First-principles data

Compound; Space group; Functional; Calculated direct QP gap minus fundamental QP gap (G_0W_0, SOC included) [eV]
AgZn2AlTe4; I-42m; G0W0 from r²SCAN (with r²SCAN's spin-orbit coupling added); 0.00
AlSbTeZn; R3m; G0W0 from r²SCAN (with r²SCAN's spin-orbit coupling added); 0.00
scheelite-type GeHfO4; -; G0W0 from r²SCAN (with r²SCAN's spin-orbit coupling added); 0.12
AgAlTe2; I-42d; G0W0 from r²SCAN (with r²SCAN's spin-orbit coupling added); 0.00